First-principles data

[optB86b-vdW] Pt2RuTiSi5 (space group P3m1, no. 156): density of states within about 0.2 eV of the Fermi energy = 0.367 states/eV per atom
[r²SCAN-L] SnSc4SbTe2 (space group P2/m, no. 10): density of states within about 0.2 eV of the Fermi energy = 0.353 states/eV per atom
[TPSS] bct Sn (space group I4/mmm, no. 139): density of states within about 0.2 eV of the Fermi energy = 0.548 states/eV per atom, Fermi-surface average of v_F = 15.08 10⁵ m/s
[HSEsol] Zn7Ta (space group Fm-3m, no. 225): density of states within about 0.2 eV of the Fermi energy = 0.177 states/eV per atom
[vdW-DF2] BiScZn (space group P4/nmm, no. 129): density of states within about 0.2 eV of the Fermi energy = 0.415 states/eV per atom
[PBEsol] InRh2Pu2 (space group P4/mbm, no. 127): density of states within about 0.2 eV of the Fermi energy = 2.723 states/eV per atom, spin polarization ratio near the Fermi energy = 82.16 %, shear modulus (VRH average) = 29.73 GPa, E_Hill = 82.27 GPa, c11 = 151.1 GPa, c12 = 104.6 GPa
[OFR2] SnSe3 (space group P4/nmm): density of states within about 0.2 eV of the Fermi energy = 0.340 states/eV per atom
[PBEsol] Ti2FeS4 (space group C2/m, no. 12), at 2 GPa: density of states within about 0.2 eV of the Fermi energy = 0.541 states/eV per atom
[r2SCAN] alpha-Ta2C (space group P-3m1): density of states within about 0.2 eV of the Fermi energy = 0.224 states/eV per atom, Fermi-surface average of v_F = 5.052 10⁵ m/s, shear modulus (VRH average) = 150.5 GPa, E_Hill = 381.4 GPa, c11 = 495.6 GPa, c12 = 172.6 GPa
[r²SCAN+SOC] La4GeAsTe2 (space group P2/m, no. 10): density of states within about 0.2 eV of the Fermi energy = 0.327 states/eV per atom
[MS-B86bl] LiHf3O6 (space group Cm), on the lattice of LiTi3O6: density of states within about 0.2 eV of the Fermi energy = 0.190 states/eV per atom
[TPSS] Ti2WHfSi4 (space group Pmm2, no. 25): density of states within about 0.2 eV of the Fermi energy = 0.482 states/eV per atom
[PBEsol] Nb2W (space group P-1, no. 2): density of states within about 0.2 eV of the Fermi energy = 0.936 states/eV per atom
[mBEEF] Ga2Co3IrMn2 (space group P-4m2, no. 115): density of states within about 0.2 eV of the Fermi energy = 0.706 states/eV per atom, spin polarization ratio near the Fermi energy = -5.12 %, maximum local spin moment = 3.313 μ_B
[LDA] PtAl3 (space group P63/mmc) (remark: doubtful): density of states within about 0.2 eV of the Fermi energy = 0.432 states/eV per atom
[MGGAC] Rb2CuNiCl6 (space group P-3m1), +1% biaxial strain in the (0001) plane (remark: doubtful: the average over energy may be far from the value at the Fermi level itself, and can even change the other way): density of states within about 0.2 eV of the Fermi energy = 0.500 states/eV per atom
[r2SCAN] CaYB2S6 (space group R-3), at 2 GPa: density of states within about 0.2 eV of the Fermi energy = 0.694 states/eV per atom
[LDA] MoRuCo (space group Amm2), -0.5% biaxial strain in the (001) plane: density of states within about 0.2 eV of the Fermi energy = 0.982 states/eV per atom
[r2SCAN] SnLiSr (space group P-6m2, no. 187): density of states within about 0.2 eV of the Fermi energy = 0.241 states/eV per atom
[MS-PBEl] KOsOBr4 (space group C2/m), -0.8% uniaxial strain along [001]: density of states within about 0.2 eV of the Fermi energy = 0.942 states/eV per atom
[r2SCAN] Zn6Pd2Pt (space group C2/m, no. 12), -0.75% biaxial strain in the (001) plane: density of states within about 0.2 eV of the Fermi energy = 0.244 states/eV per atom, elastic strain energy = 0.626 meV atom⁻¹, average in-plane stress (tensile positive) = -0.560 GPa
[PBEsol] TiVMo2O6 (space group R3), -1% uniaxial strain along [0001] (remark: doubtful): density of states within about 0.2 eV of the Fermi energy = 0.503 states/eV per atom, spin polarization ratio near the Fermi energy = -42.39 %, maximum local spin moment = 1.087 μ_B, elastic strain energy = 0.642 meV atom⁻¹, σ (uniaxial, tension positive) = -2.124 GPa
[HSE06+D3(BJ)] Mo2TiS2Se4 (space group P3m1, no. 156): density of states within about 0.2 eV of the Fermi energy = 0.139 states/eV per atom
[PBEsol] Mg2Gd3In (space group Cmmm): density of states within about 0.2 eV of the Fermi energy = 0.976 states/eV per atom, spin polarization ratio near the Fermi energy = -24.97 %, maximum local spin moment = 6.930 μ_B
[PBEsol] GaNb2C MAX phase (space group P6_3/mmc, no. 194), -1% uniaxial strain along [0001]: density of states within about 0.2 eV of the Fermi energy = 0.428 states/eV per atom, elastic strain energy = 0.887 meV atom⁻¹, σ (uniaxial, tension positive) = -2.086 GPa
[PBEsol] ZnCuO2 (space group P3m1, no. 156), +2% uniaxial strain along [1-100]: density of states within about 0.2 eV of the Fermi energy = 0.689 states/eV per atom, Fermi-surface average of v_F = 2.132 10⁵ m/s, elastic strain energy = 1.178 meV atom⁻¹
[r2SCAN] Al2CuAg3 (space group Amm2, no. 38): density of states within about 0.2 eV of the Fermi energy = 0.245 states/eV per atom
[PBEsol] δ′-Ti2N (space group I4_1/amd, no. 141): density of states within about 0.2 eV of the Fermi energy = 0.416 states/eV per atom
[rMS-RPBEl] Ni7Co3 (space group Amm2, no. 38), +2% uniaxial strain along [100]: density of states within about 0.2 eV of the Fermi energy = 0.890 states/eV per atom, spin polarization ratio near the Fermi energy = -66.94 %, maximum local spin moment = 1.877 μ_B
[r²SCAN+rVV10+SOC] 1T-NbSe2 (space group P-3m1), -2.4% uniaxial strain along [1-100]: density of states within about 0.2 eV of the Fermi energy = 0.550 states/eV per atom, Fermi-surface average of v_F = 4.845 10⁵ m/s
[HISS] MoFe3Nb2 (space group R-3m, no. 166): density of states within about 0.2 eV of the Fermi energy = 0.871 states/eV per atom
[r²SCAN+SOC] SnSTe (space group P2/m): density of states within about 0.2 eV of the Fermi energy = 0.138 states/eV per atom